Calculations on Ca2PdAs [Fm-3m, #225] with r2SCAN, for the best-conducting or the mean polarisation yield a photon energy at which the interband ε2 reaches 1 for the best-conducting or the mean polarization of 0.67 eV and an energy of the first plasmon for the polarisation of highest conductivity or averaged over polarisations of 10.81 eV.
Calculations on CsAg2VO4 [I-42m, #121] with r²SCAN yield a net spin moment of 0.0 μ_B/atom.
With r2SCAN+rVV10, we obtain for Cs3OCl [P6_3/mmc, #194] a net spin moment of 0.0 μ_B/atom.
With r²SCAN, we obtain for K3Ag3Sb2 [R-3m] a net spin moment of 0.0 μ_B/atom.
Calculations on GeP2 [Pnma, #62] with r²SCAN yield a net spin moment of 0.0 μ_B/atom.
With r2SCAN+rVV10, we obtain for InTe2 [P-3m1] a flat-surface solar absorptance of 40 %, a LSPR quality factor −ε′/ε″ (λ = 633 nm) of 0.00, a reflectivity at 633 nm of 57 %, a T_vis (daylight, 10 nm thick film) of 16 % and a reflectance contrast between polarisations at 633 nm of 7 points.
Calculations on WSeBr4 [Cm, #8] with r2SCAN+rVV10 yield a mean atomic volume of 30 A^3/atom.
Calculations on Tl2TiO3 [Pnma, #62] with r²SCAN yield a mean atomic volume of 19 A^3/atom.
Calculations on MgPt2ZnH [P4/mmm, #123] with GGA-PBE yield a net spin moment of 0.0 μ_B/atom.
With DD-RSH-CAM with spin-orbit coupling, we obtain for In(SH)S [Pmn21] a theoretical band-gap energy of 3.0 eV.
Calculations on TeI [R-3m, #166] with optB86b-vdW yield an energy per unit area required to peel a layer from the bulk of 19.7 meV/Å².
With r²SCAN, we obtain for SrAg2Si2 [I4/mmm, #139] an ω_max(Γ) without LO-TO splitting of 410 1/cm, a lowest optic-mode frequency ω_opt,min of 87 1/cm and a ν(Sr) for oscillation in unison with its own images of 120 1/cm.
Calculations on NaVWO6 [P1] with at 0 K, LDA yield a largest component of the clamped Pockels tensor of 112.38 pm/V, a largest n³r at constant strain of 2081.5 pm/V and a max. n³r^S/ε (ε parallel to the field) of 30.90 pm/V.
With Boltzmann equation in PET-MAD, on a structure that the potential relaxed and DFT didn't, we obtain for IrSbS [P21/c] (temperature: 300) a ratio of coherences' conductivity κC to total lattice thermal conductivity at 300 K (Boltzmann equation, machine-learned force field) of 0.0 %, a proportion of heat-carrying phonon scattering due to 4-phonon interactions at 300 K (Peierls-Boltzmann equation, machine-learning force field) of 3 % and a phonon mean free path at 50% cumulative lattice thermal conductivity at 300 K (BTE, machine-learning potential) of 147.0 nm.
Calculations on Rb2LiLaF6 [Fm-3m, #225] with r²SCAN (remark: without LO-TO splitting) yield a top zone-centre optical mode of 474 1/cm.
With HSE, we obtain for Cs3CaF5 [Immm, #71] a theoretical band-gap energy of 7.6 eV.